Formula, Symmetry, Case, Functional, Remark, Mean electron mass [m_e], experiment
In2GaAlS4, I-4, -, TASK, -, 0.49, -
trigonal Be₄Mg₂Se₃Te₃, "P3m1, #156", -, SG4, -, 0.36, -
monoclinic germanium disulphide, "P2₁/c, #14", -, HSE06+D3, -, 0.80, -
rhombohedral Bi₂CdK₂Rb₂, "R3̄m, #166", -, DFT-r2SCAN, -, 0.20, -
trigonal HfInNaF₆, "P312, #149", -, DFT-PBEsol, -, 0.72, -
rhombohedral In₄ZnP₄Se, "R3m, #160", ε_biax = +0.8% in the (0001) plane, DFT (LDA), -, 0.04, -
tetragonal tin(IV) oxide, "I4/m, #87", -, DFT-r2SCAN, -, 0.31, SnO2 (P42/mnm): electron mass 0.3 m_e (density-of-states)
hexagonal diamond elemental silicon, -, sheared by +1.5% between the [0001] and [11̄00] axes, DFT-PBEsol, doubtful: the gap is so narrow that the bands may be inverted, 0.27, unstrained Si (phase not stated): electron mass 0.19 m_e (smallest effective mass)
TlInCl6, C2, -1.2% biaxial strain in the (001) plane, mBEEF, -, 1.10, -
C5H8S3, C2/c, -, optB88-vdW, -, 2.06, -
LaAu2GaO4, C2/m, -, optPBE-vdW, -, 0.33, -
GaAl4P4As, R3m, +1.2% shear strain between [0001] and [11-20], DFT-r2SCAN, doubtful, 0.33, -
monoclinic C₁₄H₈N₂, "P2₁, #4", under an applied pressure of 1.5 GPa, rVV10, doubtful: two programs disagree under rVV10, 2.15, -
C10H10Ru, Pnma, +1.5% shear strain between [100] and [001], rVV10, -, 1.30, -
alpha-tungsten(VI) chloride, -, -, mTASK, doubtful, 1.85, -
triclinic Sn₂HgCdAg₄S₄Se₄, "P1, #1", under an applied pressure of 3 GPa, DFT-PBEsol, -, 0.14, -